hybrid DFT (HSE06) gives tetragonal NaAlH4 a calculated smallest direct gap of 5.93 eV.
DFT (r2SCAN) gives Y4MgAg3 (Pmmm) an average energy of a set of vacancies of 1.22 eV.
hybrid DFT (HSE06) predicts that Ca4ZrN4 (#2) has a calculated bandgap of 2.15 eV.
optB86b-vdW gives Hf2AsTe2 (#166) an enthalpy of formation of -0.92 eV per atom.
DFT (r2SCAN) predicts that a Hf3Zr2N4(201) slab (#12) has a surface formation energy of 1.76 J m⁻².
the study of doping limits (r²SCAN+rVV10, against HSE06's band edges) gives MgZnSn2As4 (#82) an n-type Fermi-level pinning position below the conduction band edge of -0.30 eV and an E_F − E_V at the p-type doping limit of 0.27 eV.
DFT (r2SCAN) predicts that RuIr2 (#71) has a v_F (rms) of 7.30 10⁵ m/s, an a-axis plasma energy ħω_p of 9.72 eV, an unscreened plasma frequency along b of 8.89 eV and a ħω_p,c of 8.92 eV.
DFT (r2SCAN) gives Gd3Y5O12 (#148) (remark: the magnetic order is undecided) a magnetization M of 0.00 Bohr magnetons per atom.
DFT (r2SCAN) gives SmAuCd (P-62m) a cell volume per atom of 23.4 Å³/atom.
GW (G0W0 from HSE06) gives Ag2HgGeTeS3 (#8) (start: HSE06) a calculated bandgap of 1.06 eV.
the study of adsorption in BEEF-vdW (on RPBE's structures) predicts that the (0001) surface of PtTe2 (P-3m1) has a BEEF-vdW error estimate for E_ads(O) of 0.07 eV, a BEEF-vdW ensemble spread in ΔE_ads(OOH) of 0.32 eV and a BEEF-vdW error estimate for the adsorption energy of O relative to that of OOH of 0.26 eV.
DFT (PBEsol) predicts that HfCr2 (#227) has a magnetization M of 0.00 Bohr magnetons per atom.
DD-r²SCANH with spin-orbit coupling gives MgCdZn2Te4 (#82) a calculated bandgap of 2.42 eV.
DFT (r2SCAN) gives MgNi4As2 (P42/mnm) an elastic shear modulus of 43 GPa and a modulus of elasticity of 119 GPa.
r²SCAN+rVV10 predicts that LiPrP (#194) (remark: 4f moments left out) has a highest magnetic moment on any atom of 0.19 Bohr magnetons, a magnetic polarization J of 0.11 T, an absolute spin polarisation at the Fermi level of 13 % and a magnetic energy difference ΔE = E_other − E_FM (lowest-energy other order) of 23 meV per magnetic atom.
evGW0 from r²SCAN predicts that BeSiP2 (I-42d) has a minimum direct band gap (evGW0) of 2.19 eV.